Computed values

crystal	symmetry	system	functional	cell volume per atom [Å^3/atom]
GeSc2Se2Te2	I-4m2	biaxially strained by -1.2% in the (001) plane	WC	24.6